DFT results

r2SCAN+DMFT at 600 K with a fixed double counting run on Ir1 Os1 Re6 (P-6m2), double counting: fixed, kelvin: 600, wavelength: 633 finished: band gap in the paramagnetic state (DMFT optics) = 0.0 eV, R(633 nm) from DMFT = 53 %, optical absorption coefficient α at λ = 633 nm (DMFT) = 59.0 per μm, DMFT optical spectral weight below 0.5 eV relative to band theory = 96 %, solar absorptance αs of the smooth metallic surface (DMFT) = 37 %, visible light transmittance of a 10 nm metal film (DMFT) = 18 %
r2SCAN+DMFT at 600 K with no U on the anions and a fixed double counting run on Fe9 Ga2 Ge3 Te8 (P-6m2), double counting: fixed, bands: r2scan, kelvin: 600, wavelength: 5000 finished: band gap in the paramagnetic state (DMFT optics) = 0.0 eV, R(5000 nm) from DMFT = 71 %, optical absorption coefficient α at λ = 5000 nm (DMFT) = 16.4 per μm, DMFT optical spectral weight below 0.5 eV relative to band theory = 69 %, solar absorptance αs of a planar surface (DMFT) = 58 %, visible light transmittance of a 10 nm metal film (DMFT) = 41 %
r2SCAN+DMFT at 600 K with no U on the anions run on LiNi6O7 (R-3), double counting: following, bands: r2scan, kelvin: 600, wavelength: 5000 finished: band gap in the paramagnetic state (DMFT optics) = 0.0 eV, R(5000 nm) from DMFT = 76 %, optical absorption coefficient α at λ = 5000 nm (DMFT) = 16.2 per μm, DMFT optical spectral weight below 0.5 eV relative to band theory = 14 %, solar absorptance αs of a planar surface (DMFT) = 77 %, visible light transmittance of a 10 nm metal film (DMFT) = 82 %
r2SCAN+DMFT at 600 K with no U on the anions run on N2 Sc1 Ti1 (R-3m), double counting: following, bands: r2scan, kelvin: 600, wavelength: 633 finished: band gap in the paramagnetic state (DMFT optics) = 0.0 eV, R(633 nm) from DMFT = 35 %, optical absorption coefficient α at λ = 633 nm (DMFT) = 27.7 per μm, DMFT optical spectral weight below 0.5 eV relative to band theory = 97 %, solar absorptance αs of the smooth metallic surface (DMFT) = 45 %, DMFT luminous transmittance of a 10 nm thick film = 74 %
r2SCAN+DMFT at 600 K with no U on the anions and a fixed double counting run on Fe3 Hf1 Sb3 Ta2 (Imm2), double counting: fixed, bands: r2scan, kelvin: 600, wavelength: 5000 finished: band gap in the paramagnetic state (DMFT optics) = 0.0 eV, R(5000 nm) from DMFT = 85 %, optical absorption coefficient α at λ = 5000 nm (DMFT) = 19.9 per μm, DMFT optical spectral weight below 0.5 eV relative to band theory = 82 %, solar absorptance αs of a planar surface (DMFT) = 54 %, visible light transmittance of a 10 nm metal film (DMFT) = 14 %
r2SCAN+DMFT at 600 K with no U on the anions and a fixed double counting run on Fe2AlS4 (Fd-3m), double counting: fixed, bands: r2scan, kelvin: 600, wavelength: 5000 finished: band gap in the paramagnetic state (DMFT optics) = 0.0 eV, R(5000 nm) from DMFT = 67 %, optical absorption coefficient α at λ = 5000 nm (DMFT) = 11.5 per μm, DMFT optical spectral weight below 0.5 eV relative to band theory = 78 %, solar absorptance αs of a planar surface (DMFT) = 70 %, visible light transmittance of a 10 nm metal film (DMFT) = 50 %
r2SCAN+DMFT at 600 K with a fixed double counting run on L10 MnPd (P4/mmm), double counting: fixed, bands: r2scan, kelvin: 600, wavelength: 5000 finished: band gap in the paramagnetic state (DMFT optics) = 0.0 eV, R(5000 nm) from DMFT = 84 %, optical absorption coefficient α at λ = 5000 nm (DMFT) = 27.9 per μm, DMFT optical spectral weight below 0.5 eV relative to band theory = 38 %, solar absorptance αs of a planar surface (DMFT) = 37 %, visible light transmittance of a 10 nm metal film (DMFT) = 18 %
r2SCAN+DMFT at 600 K with no U on the anions and a fixed double counting run on Cu1 Mn2 Te3 (Imm2), double counting: fixed, bands: r2scan, kelvin: 600, wavelength: 5000 finished: band gap in the paramagnetic state (DMFT optics) = 0.0 eV, R(5000 nm) from DMFT = 76 %, optical absorption coefficient α at λ = 5000 nm (DMFT) = 17.5 per μm, DMFT optical spectral weight below 0.5 eV relative to band theory = 70 %, solar absorptance αs of a planar surface (DMFT) = 63 %, visible light transmittance of a 10 nm metal film (DMFT) = 52 %